Simulation summary

formula	space group	system	theory	remark	result
TiSTe	P-3m1	-	r2SCAN+rVV10+SOC	-	volume 22.9 Å³/atom
BaRuP	P4/nmm	constrained to the SrRuP lattice	r²SCAN	-	mean distance to the nearest neighbour 2.634 Å; mean distance from the Ba site to its 8 nearest neighbours 3.342 Å
ordered In₀.₇₅Ga₀.₂₅Te₀.₅Se₀.₂₅S₀.₂₅	Cm	-	r2SCAN+D3(BJ)	-	mean electron effective mass 0.17 m_e
Ca2TiSnO6	Fm-3m	-	HSE	-	formation energy -2.67 eV/atom
B₂NP	I-42d	(001) in-plane biaxial strain of -3.6%, no out-of-plane cell relaxation	B3PW91	-	calculated band gap 3.48 eV
CaMnBrCl₅	P1	-	r2SCAN+rVV10	-	mean distance from Br to its nearest neighbour 2.448 Å
Cs₂MgH₄	I4/mmm	-	r²SCAN	-	formation energy -0.32 eV/atom
CuInSn	P42/mmc	-	HISS	-	density of states within about 0.2 eV of the Fermi level 0.336 states/eV per atom
BaMg2AgGa	I4mm	-	r²SCAN	-	density of states within about 0.2 eV of the Fermi level 0.680 states/eV per atom; Drude plasma energy (mean over directions) 3.671 eV; Drude plasma energy (in the basal plane) 3.290 eV; Drude plasma energy (along c) 4.335 eV; resistivity times mean free path, ρλ (mean over directions) 20.32 10⁻¹⁶ Ω m²; resistivity times mean free path, ρλ (in the basal plane) 20.31 10⁻¹⁶ Ω m²
Rb₂CuAuC₄	Pmmm	at 0.5 GPa	HSE	-	lowest optical phonon at the zone centre (negative if imaginary) 25.99 cm⁻¹
SrMgS₂O₈	R-3	-	r²SCAN	-	density 3.581 g/cm³; mean distance to the nearest neighbour 1.638 Å; lattice constant a 4.794 Å; lattice constant c 21.25 Å; mean distance from the Sr site to its 12 nearest neighbours 2.834 Å
Bi₂O₂Te	I4/mmm	-1.6% equibiaxial strain in (110)	r²SCAN	-	strain normal to the (110) plane 0.980 %
Zr3Ir2CuAl3	P-62m	-	GGA-PBEsol	-	formation energy -0.75 eV/atom
KSnBr3	R3c	-	r²SCAN	-	hole mass (harmonic mean over directions) 0.497 m_e; shear modulus (Hill average) 2.53 GPa; Young's modulus (Hill average) 6.76 GPa; elastic constant C11 11.74 GPa; elastic constant C12 7.39 GPa; elastic constant C13 4.97 GPa
BaScAgTe3	Cmcm	-	GGA-PBEsol	-	elastic Debye temperature 202.5 K
VWN	Imma	-	optB88-vdW	-	density of states within about 0.2 eV of the Fermi level 0.464 states/eV per atom
Ta₂VPt	P4/mmm	-	MACE-MPA-0 (machine-learned potential)	-	shear modulus (Hill average) 59.95 GPa; Young's modulus (Hill average) 164.1 GPa; elastic constant C11 260.4 GPa; elastic constant C12 167.7 GPa; elastic constant C13 183.0 GPa; elastic constant C33 298.6 GPa
VPtGa	P-62m	-	GGA-PBEsol	without LO-TO splitting	highest zone-center phonon frequency 253 cm-1
TaPt₅	Cmmm	-	EAM (force field)	-	lowest optical phonon at the zone centre (negative if imaginary) 78.56 cm⁻¹
Pd₃SeS₅	P3m1	-	HSE06+D3(BJ)	-	calculated band gap 0.00 eV
KBa₂BiO	P4/mmm	-	mBJ	-	calculated smallest direct gap 0.778 eV
Cu₂Ag₅	C2/m	-	PET-OMat-S (machine-learned potential)	-	shear modulus (Hill average) 21.91 GPa; Young's modulus (Hill average) 61.12 GPa; Poisson's ratio (Hill average) 0.395; longitudinal speed of sound in a polycrystal 3.593 km/s; transverse speed of sound in a polycrystal 1.497 km/s; elastic Debye temperature 199.4 K
ordered Mg₀.₂Zn₀.₈Se₀.₆Te₀.₄	R3m	-	PET-MAD-S 1.6 (machine-learned potential)	-	lowest optical phonon at the zone centre (negative if imaginary) 30.53 cm⁻¹; mean lattice thermal conductivity at 300 K 11.00 W/(m K); lattice thermal conductivity across the c axis at 300 K 12.61 W/(m K); mean lattice thermal conductivity at 300 K with a single isotope of each element 11.50 W/(m K)
Mg₆HgSe₃Te₄	R3m	-	GGA-PBEsol	-	volume 30.4 Å³/atom